Calculated properties

GGA-PBEsol gives Zn substituting for Cu in TiCoCu (P4/nmm) (1 in 8) a lattice constant a of 3.067 Å, a lattice constant c of 7.934 Å, a mean distance from the doped site to its 14 nearest neighbours of 2.739 Å and a change in volume per atom of 0.610 %.
SevenNet-0 (machine-learned potential) gives CoSiSr (P4/nmm, no. 129) (remark: doubtful: it relaxed to a cell whose proportions differ from the given one's by over 8%) a lowest optical phonon at the zone centre (negative if imaginary) of 71.55 cm⁻¹.
HISS predicts that the Ca4Se5Y(100) surface (I4/mmm, no. 139) (8.2 Å film) (remark: doubtful: it includes the strain energy of another functional's geometry) has a surface energy of 0.90 J/m2.
r²SCAN predicts that neutral Tl on the Pt site (11-fold site) in PPt5Tl (P4/mmm, no. 123) (28-atom cell) (remark: doubtful: the result may have an error that comes from the set-up or the analysis) has a mean outward shift of the defect site's first shell of neighbours of 0.195 Å.
HSE06 gives a free-standing 2D crystal of At2Pb (R-3m, no. 166) (2 layers) an electron affinity of 3.74 eV.
HSE06 gives the (001) surface of LiInSi2O6 (C2/c) (5.1 Å film) a theoretical smallest direct gap of 2.957 eV.
BLYP predicts that a substitutional P impurity at the S site in FO4RbS (P-1, no. 2) (25% P) has a net spin moment of the cell of 1 μB and a largest spin moment on one atom of 0.296 μB.
rVV10 gives a thin (0001)-oriented layer of Ba2F6Ni (about 9 Å thick (on the ordered crystal's own axes), with Ca for the outermost Ba) an electron affinity of 3.56 eV.
GGA-PBEsol predicts that a neutral Al-on-Rh antisite in RuRhCoAl (P3m1) (36-atom cell) has a mean outward shift of the defect site's first shell of neighbours of 0.009 Å and a largest shift of a host atom of 0.051 Å.
HSE06 gives a substitutional I impurity at the Cl site in AuCl2K (P63/mmc, no. 194) (1 in 16) a theoretical widest gap near the Fermi level of 4.671 eV and a theoretical gap between filled and empty levels of 4.671 eV.
PET-OMat-S (machine-learned potential) gives Ge2LaNi (Pnma, no. 62) a formation energy of -0.74 eV/atom.
rVV10 gives a substitutional Ta impurity at the Mo site (site 2 of 3) in Mo3S2Se6Ti (P3m1, no. 156) (1 in 12) a density of states within about 0.4 eV of the Fermi level of 0.267 states/eV per atom.